Crystal  Space group  expt.  Method  Formation energy per atom [eV per atom]
ZrAsTe  Immm, orthorhombic  -  r²SCAN  -1.0
K3Au7  Cmmm, orthorhombic  -  r²SCAN  -0.3
RuBe4  Cmcm, orthorhombic  -  r²SCAN  -0.3
ZnBiAs  P1  -  r²SCAN+rVV10  0.1
Ca3Al2O6 (C3A)  R-3c, rhombohedral  Ca3Al2O6 (Pa-3): formation enthalpy = -857.5 kcal/mol (298 K)  HSE06  -3.1
HfTaFe4  P-3m1  -  r²SCAN  -0.2
Mg4Rh7As6  Im-3m, cubic  -  r²SCAN  -0.7
La2Cu2Sn  Cmmm, orthorhombic  -  r²SCAN  -0.5